Calculated properties

| Formula | Symmetry | Method | Result |
|---|---|---|---|
| LaMgZn₂Al₂ | No. 164 | MACE-MPA-0 (machine-learned potential) | shear modulus (VRH average) 38.22 GPa; E_VRH 95.82 GPa; elastic stiffness constant C11 125.9 GPa; elastic stiffness constant C12 34.34 GPa; elastic stiffness constant C13 38.47 GPa; elastic stiffness constant C33 109.4 GPa |
| W₂Ru₅Cu | No. 38 | PET-OMAD-S (machine-learned potential) | shear modulus (VRH average) 136.5 GPa; E_VRH 355.0 GPa; Poisson's ratio (Voigt–Reuss–Hill average) 0.300; v_L (polycrystal) 5.791 km/s; shear sound speed (polycrystalline) 3.095 km/s; Debye temperature derived from elastic moduli 430.8 K |
| Na₂ThPbSeS₃ | No. 6 | DFT-PBEsol | shear modulus (VRH average) 21.98 GPa; E_VRH 55.51 GPa; Poisson's ratio (Voigt–Reuss–Hill average) 0.262; v_L (polycrystal) 3.541 km/s; shear sound speed (polycrystalline) 2.010 km/s |
| AgCu₃Pt₂ | No. 156 | EAM (force field) | shear modulus (VRH average) 45.49 GPa; E_VRH 123.5 GPa; elastic stiffness constant C11 241.2 GPa; elastic stiffness constant C12 129.2 GPa; elastic stiffness constant C13 89.70 GPa; elastic stiffness constant C33 214.2 GPa |
| RbCsMgBr₄ | No. 107 | DFT-PBEsol | shear modulus (VRH average) 7.76 GPa; E_VRH 20.29 GPa; elastic stiffness constant C11 34.59 GPa; elastic stiffness constant C12 8.02 GPa; elastic stiffness constant C13 9.80 GPa; elastic stiffness constant C33 33.00 GPa |
| Li3YAs2 | P-3m1 | PET-OMAD-S (machine-learned potential) | shear modulus (VRH average) 45.25 GPa; E_VRH 106.2 GPa; elastic stiffness constant C11 125.2 GPa; elastic stiffness constant C12 23.37 GPa; elastic stiffness constant C13 20.63 GPa; elastic stiffness constant C33 110.2 GPa |
| YInS₂ | No. 160 | MACE-MPA-0 (machine-learned potential) | shear modulus (VRH average) 16.48 GPa; E_VRH 41.55 GPa; elastic stiffness constant C11 73.03 GPa; elastic stiffness constant C12 20.59 GPa; elastic stiffness constant C13 12.76 GPa; elastic stiffness constant C33 37.61 GPa |
| ScInS2 | P63/mmc | DFT-PBEsol | shear modulus (VRH average) 33.39 GPa; E_VRH 83.14 GPa; elastic stiffness constant C11 96.17 GPa; elastic stiffness constant C12 29.16 GPa; elastic stiffness constant C13 30.59 GPa |
| ordered Cs₀.₇₅Li₀.₂₅Br | No. 221 | DFT-PBEsol | shear modulus (VRH average) 6.21 GPa; E_VRH 16.19 GPa; maximum phonon frequency at Γ (simulation cell) 99.85 cm^-1; Poisson's ratio (Voigt–Reuss–Hill average) 0.305; v_L (polycrystal) 2.503 km/s; shear sound speed (polycrystalline) 1.327 km/s |
| ordered AgAl₀.₅Ga₀.₅S₂ | No. 82 | PET-OMAD-S (machine-learned potential) | shear modulus (VRH average) 19.37 GPa; E_VRH 53.21 GPa; elastic stiffness constant C11 89.56 GPa; elastic stiffness constant C12 65.05 GPa; elastic stiffness constant C13 59.95 GPa; elastic stiffness constant C33 82.50 GPa |
| NaAlAsH | No. 186 | DFT-PBEsol | shear modulus (VRH average) 25.21 GPa; E_VRH 61.67 GPa; elastic stiffness constant C11 98.50 GPa; elastic stiffness constant C12 30.39 GPa; elastic stiffness constant C13 17.26 GPa |
| SnPtS₄ | No. 74 | PET-OMAD-S (machine-learned potential) | shear modulus (VRH average) 26.32 GPa; E_VRH 65.29 GPa; Poisson's ratio (Voigt–Reuss–Hill average) 0.240; v_L (polycrystal) 3.709 km/s; shear sound speed (polycrystalline) 2.168 km/s; Debye temperature derived from elastic moduli 256.1 K |
| Nb₂In | No. 139 | PET-OMat-S (machine-learned potential) | shear modulus (VRH average) 59.88 GPa; E_VRH 155.1 GPa; elastic stiffness constant C11 193.4 GPa; elastic stiffness constant C12 135.7 GPa; elastic stiffness constant C13 80.86 GPa; elastic stiffness constant C33 170.1 GPa |
| SrGa₂Bi | No. 123 | PET-MAD-S 1.6 (machine-learned potential) | shear modulus (VRH average) 20.98 GPa; E_VRH 53.27 GPa; elastic stiffness constant C11 63.68 GPa; elastic stiffness constant C12 30.36 GPa; elastic stiffness constant C13 26.53 GPa; elastic stiffness constant C33 54.13 GPa |
| Zr2CB | Pmma | SevenNet-0 (machine-learned potential) | shear modulus (VRH average) 87.73 GPa; E_VRH 226.6 GPa; Poisson's ratio (Voigt–Reuss–Hill average) 0.292; v_L (polycrystal) 6.977 km/s; shear sound speed (polycrystalline) 3.784 km/s; Debye temperature derived from elastic moduli 522.7 K |
| SrCa₂P₂ | No. 164 | PET-OMAD-S (machine-learned potential) | shear modulus (VRH average) 23.07 GPa; E_VRH 58.32 GPa; elastic stiffness constant C11 79.15 GPa; elastic stiffness constant C12 33.00 GPa; elastic stiffness constant C13 31.02 GPa; elastic stiffness constant C33 42.64 GPa |